Formula, System, Functional, Result
solid Ga(C13H35N3Si3)Cl (C13H35N3Si3 has SMILES C[Si](C)(C)[N-]CCN(CC[N-][Si](C)(C)C)[Si](C)(C)C), "hypothetical molecular crystal isostructural with its aluminum counterpart, space group P21/c, 4 formula units per primitive cell", rev-vdW-DF2, average gallium–chlorine bond length 2.228 Å; average gallium–nitrogen bond length 1.953 Å; shortest non-bonded Cl...H distance between molecules 2.71 Å; shortest H···H contact between neighboring molecules 2.15 Å; shortest non-bonded Si...H distance between molecules 3.17 Å
solid Ga(C4H11N)(Me)Cl2 (C4H11N has SMILES CC(C)(C)N), "molecular crystal, space group P212121, 4 formula units per primitive cell, hypothetical packing copied from the Al analogue", rev-vdW-DF2, average gallium–chlorine bond length 2.246 Å; average gallium–carbon bond length 1.954 Å; average gallium–nitrogen bond length 2.039 Å; shortest non-bonded Cl...H distance between molecules 2.51 Å; shortest H···H contact between neighboring molecules 2.29 Å; shortest non-bonded C...H distance between molecules 2.95 Å
solid Ga(C8H19N2)Cl2 (C8H19N2 has SMILES CN(C)CC[N-]C(C)(C)C), "molecular crystal, space group P21, 2 formula units per primitive cell, hypothetical packing copied from the Al analogue", rev-vdW-DF2, average gallium–chlorine bond length 2.212 Å; average gallium–nitrogen bond length 1.955 Å; shortest non-bonded Cl...H distance between molecules 2.71 Å; shortest non-bonded C...H distance between molecules 2.81 Å; shortest H···H contact between neighboring molecules 2.28 Å